DFT results

r2SCAN+rVV10 shifted to the HSE06 gap run on triclinic C8H9NO3 in No. 2 finished: long-wavelength refractive index = 1.79, ε∞ = 3.20, n at 589 nm = 1.86, double refraction at long wavelengths = 0.451, birefringence at 589 nm = 0.573, Abbe number Vd = 12
r2SCAN run on tetragonal In15Mg4Ca in No. 123 finished: color coordinate L* = 95, redness (a*) = 0.00, b* = 1, CIELAB chroma C* = 1
r2SCAN run on IrZnGa2 in Cmcm finished: resistivity–mean free path product along the worst axis = 25.8 ×10⁻¹⁶ Ω m²
r2SCAN run on Fe3Pt4Ga in Pmmm finished: local magnetic moment on Ga = -0.05 μ_B
r2SCAN run on Pd4Cu4Au in I4/mmm finished: DOS at the Fermi level = 0.50 per eV per atom
r2SCAN+U run on monoclinic NaVAsO7C in No. 4 finished: magnetization M = 0.09 Bohr magnetons per atom
r2SCAN run on LaCuZnP2 in P3m1 finished: Bader partial charge averaged over La sites = 1.64 e, Bader partial charge averaged over Cu sites = 0.24 e, Bader partial charge averaged over Zn sites = 0.63 e, Bader partial charge averaged over P sites = -1.25 e
r2SCAN run on hexagonal In3Au3Pd2 in No. 189 finished: E_form = -0.36 eV/atom
r2SCAN shifted to the HSE06 gap run on Ca3(BO3)As in P63/mmc finished: absorption threshold for vertical transitions at α = 1 μm⁻¹ = 3.08 eV, calculated absorption onset energy minus bandgap = 0.02 eV, absorption threshold for vertical transitions at α = 10 μm⁻¹ = 3.34 eV, coefficient of direct absorption for 589 nm light = 0.00 per μm, photovoltaic efficiency limit of a 0.5 μm film from direct optical transitions = 3.7 %
r2SCAN+rVV10 run on orthorhombic ScLiCs2As2 in No. 72 finished: E_above_hull = 0.0 meV/atom, cohesive energy per atom = 3.25 eV/atom, crystallographic density Dx = 4.20 g cm⁻³
r2SCAN run on tetragonal SnAl7Ba2 in No. 115 finished: mean Ba Bader volume = 27.1 Å³, mean Al Bader volume = 22.6 Å³, mean Sn Bader volume = 33.5 Å³
r2SCAN run on MgAuO2 in P-1 finished: C44 = 66.2 GPa, C55 = 56.5 GPa, C66 = 88.2 GPa, C14 = 18.1 GPa, C15 = -22.3 GPa, C16 = -9.5 GPa
r2SCAN run on orthorhombic Ga3Mn2Ti in No. 65 finished: C44 = 82.8 GPa, C55 = 92.4 GPa, C66 = 68.5 GPa
r2SCAN+rVV10 run on trigonal SnAs4Te7 in No. 164 finished: bandgap pressure coefficient αP = -104 meV/GPa, calculated band-gap deformation potential dE_g/d ln V = 3.18 eV, calculated rate of change of the minimum vertical gap with the natural logarithm of volume = 3.76 eV, bulk modulus (K) = 30.5 GPa
r2SCAN+rVV10 run on orthorhombic AuRb6Cl4 in No. 63 finished: volume = 38.6 Å^3/atom
r2SCAN+rVV10 run on kapellasite (Cu3ZnO6H6Cl2) finished: K0 = 53 GPa
HSE06 run on trigonal WPtSrO6 in No. 149 finished: calculated Eg^dir = 3.48 eV, calculated E_gap with SO coupling = 3.14 eV, calculated minimum direct band gap with spin-orbit coupling = 3.14 eV
r2SCAN run on trigonal BeIrKH6 in No. 149 finished: atomization energy per atom with SOC = 3.07 eV/atom
r2SCAN run on hexagonal Pd3Sc3Ge2Si in No. 189 finished: Im ε_inter at ħω = 3 eV = 13, Im ε_inter at ħω = 5 eV = 8.4
r2SCAN run on V2RhAl2 in I4/mmm finished: color coordinate L* = 76, redness (a*) = -3, b* = 3, CIELAB chroma C* = 4
r2SCAN run on La3Au3Zn8 in Immm finished: plasma frequency ωp = 3.69 eV, root mean square (RMS) electron velocity on the Fermi surface = 4.47 ×10⁵ m/s, product of electrical resistivity ρ and carrier mean free path λ = 17.6 ×10⁻¹⁶ Ω m², lowest plasma frequency ωp = 2.85 eV, Drude plasma energy (maximum over directions) = 4.54 eV, ρλ product along the best axis = 11.8 ×10⁻¹⁶ Ω m²
r2SCAN run on LaZnAl11O19 in P63mc finished: dNN(Al–O) = 1.77 Å, dNN(Zn–O) = 1.92 Å, dNN(La–O) = 2.65 Å
r2SCAN run on rhombohedral Rh3Zn2MgO8 in No. 166 finished: plasma frequency ωp = 0.61 eV, root mean square (RMS) electron velocity on the Fermi surface = 1.18 ×10⁵ m/s, product of electrical resistivity ρ and carrier mean free path λ = 166 ×10⁻¹⁶ Ω m², lowest plasma frequency ωp = 0.10 eV, Drude plasma energy (maximum over directions) = 0.75 eV, ρλ product along the best axis = 112 ×10⁻¹⁶ Ω m²
r2SCAN+rVV10 run on SnGe6Se8 in R-3 finished: C11 = 86.2 GPa, C12 = 18.3 GPa, C13 = 11.0 GPa, C33 = 27.0 GPa, C44 = 5.8 GPa, C14 = -0.7 GPa
r2SCAN run on BaTa4O11 in P6322 finished: barium 5p occupation number per atom = 5.9, occupied Ba 5p band center relative to the valence band maximum = -9.29 eV, tantalum 5d occupation number per atom = 2.3, occupied Ta 5d band center relative to the valence band maximum = -3.48 eV, oxygen 2p occupation number per atom = 4.9, occupied O 2p band center relative to the valence band maximum = -2.15 eV
r2SCAN run on monoclinic La2PN in No. 13 finished: main component Vzz of the EFG tensor at P = -1.15 ×10²¹ V/m², ηQ(P) = 0.12, main component Vzz of the EFG tensor at N = 1.94 ×10²¹ V/m², ηQ(N) = 0.51, magnitude of e²qQ/h at the N site = 0.960 MHz, N NQR frequency ν_NQR (highest line) = 0.844 MHz
r2SCAN+rVV10 run on Y5BiTe5 in C2/m finished: dNN(Y–Te) = 3.02 Å, dNN(Y–Bi) = 3.08 Å
r2SCAN run on orthorhombic Pt6Ni5Co in No. 71 finished: DOS at the Fermi level = 0.91 per eV per atom
r2SCAN run on hexagonal Ti4GeAsN2 in No. 187 finished: resistivity–mean free path product along the worst axis = 31.2 ×10⁻¹⁶ Ω m²
r2SCAN run on Y2Sc3Ni2 in C2/m (remark: metallic, and in good metals electrons carry most of the heat) finished: K/μ = 2.43, longitudinal sound velocity vL = 4.45 km/s, shear sound velocity = 2.30 km/s, average sound speed v_avg = 2.57 km/s, TD = 272 K, amorphous limit of the lattice thermal conductivity = 0.64 W m⁻¹ K⁻¹
r2SCAN run on Sc2Zn3In3 in Pmmm finished: color coordinate L* = 83, redness (a*) = -3, b* = 3, CIELAB chroma C* = 4
r2SCAN run on La2Rh4Ga3Al in P-4m2 (remark: metallic, and in good metals electrons carry most of the heat) finished: K/μ = 3.64, longitudinal sound velocity vL = 4.56 km/s, shear sound velocity = 2.04 km/s, average sound speed v_avg = 2.31 km/s, TD = 258 K, amorphous limit of the lattice thermal conductivity = 0.68 W m⁻¹ K⁻¹